Computed values

AlGa3As4 (space group Cc) by PET-OMAD-S (machine-learned potential) → formation energy -0.3 eV per atom
orthorhombic CuBiOCl2 (space group Cmcm) by MS2 (remark: doubtful: it includes the strain energy of another functional's geometry) → formation energy -0.7 eV per atom
tetragonal In2CO (space group P4/mmm) by PBE+D4 (remark: doubtful: it includes the strain energy of another functional's geometry) → formation energy -0.1 eV per atom
trigonal Si3C (space group P-3m1) by LDA → formation energy 0.9 eV per atom
trigonal InGaNAs (space group P3m1) by PBE → formation energy -0.1 eV per atom
orthorhombic ordered Si1.5Ge0.5C (space group Pmm2) by PBE+D3(BJ) (remark: doubtful: it includes the strain energy of another functional's geometry) → formation energy 0.2 eV per atom
trigonal CaCd2ZnO4 (space group P3m1) by SevenNet-l3i5 (machine-learned potential) → formation energy -1.5 eV per atom
orthorhombic SnGe3SSe3 (space group Pmm2) by PBEsol → formation energy -0.3 eV per atom
tetragonal Mg2InPO2 (space group I4/mmm) by MACE-MPA-0 (machine-learned potential) → formation energy -1.6 eV per atom
GeZr3O8 (space group C222) by PBEsol (remark: doubtful: it includes the strain energy of another functional's geometry) → formation energy -3.0 eV per atom
Y2TaNbO8 (space group P2) by r2SCAN → formation energy -3.6 eV per atom
CuZn (space group R-3m) by LDA → formation energy -0.1 eV per atom; vs observed: CuZn (β′, Pm-3m): formation enthalpy = -23.45 kJ/mol (298 K)